When Sn2STe [R-3m] is calculated with RPA@r²SCAN, the E − E(Amm2) is -15.79 meV per atom.
When ordered Al0.5Ga0.5 [#166] is calculated with MACE-MPA-0 (machine-learned potential), the E − E(Amm2) is -21.10 meV per atom.
We ran hybrid DFT (HSE06) on SrSnS2 [#166] (remark: doubtful: it includes the strain energy of another functional's geometry) and found that its E − E(Amm2) is 44.32 meV per atom.